Simulation summary

- As5In2Lu3 in C2/m: LDA mass per unit volume 8.485 g cm⁻³, mean nearest-neighbor separation 2.780 angstrom, a 13.14 angstrom, b-axis lattice constant 3.979 angstrom, c-axis length 9.743 angstrom, lattice angle β of the conventional cell 119.8 °
- GeSc2Se2Te2 in Imm2: PBE mass per unit volume 5.106 g cm⁻³, mean nearest-neighbor separation 2.716 angstrom, a 5.666 angstrom, b-axis lattice constant 5.806 angstrom, c-axis length 11.38 angstrom, mean distance d_avg of the 6 nearest atoms from the Sc site 2.846 angstrom
- B2NbTi in P4/mmm: PBE mass per unit volume 5.644 g cm⁻³, mean nearest-neighbor separation 2.283 angstrom, a 3.235 angstrom, c-axis length 4.566 angstrom, mean distance d_avg of the 6 nearest atoms from the B site 2.286 angstrom
- CuAu-ordered InGaSb2 in P-4m2: PBEsol mass per unit volume 5.652 g cm⁻³, mean nearest-neighbor separation 2.704 angstrom, a 4.458 angstrom, c-axis length 6.327 angstrom, mean distance d_avg of the 4 nearest atoms from the Sb site 2.735 angstrom
- Sc4PO4Cl in C2/m: PBE mass per unit volume 3.113 g cm⁻³, mean nearest-neighbor separation 2.147 angstrom, a 12.38 angstrom, b-axis lattice constant 3.542 angstrom, c-axis length 8.045 angstrom, lattice angle β of the conventional cell 110.2 °
- NbTe4W in P-3m1: rev-vdW-DF2 mass per unit volume 8.362 g cm⁻³, mean nearest-neighbor separation 2.770 angstrom, a 3.598 angstrom, c-axis length 27.89 angstrom, mean distance d_avg of the 3 nearest atoms from the Te site 2.771 angstrom
- Heusler Ag2InLa, -1.5% equibiaxial strain in (110): r2SCAN mass per unit volume 8.458 g cm⁻³, mean nearest-neighbor separation 3.057 angstrom, minimum first-shell coordination distance d_min of In 3.043 angstrom, d_max from In to its first coordination shell 3.168 angstrom, strain perpendicular to the (110) plane 1.770 %
- BrSbZn2 in R-3m: r2SCAN mass per unit volume 5.855 g cm⁻³, mean nearest-neighbor separation 2.799 angstrom, a 4.062 angstrom, c-axis length 19.79 angstrom, mean distance d_avg of the 6 nearest atoms from the Sb site 2.723 angstrom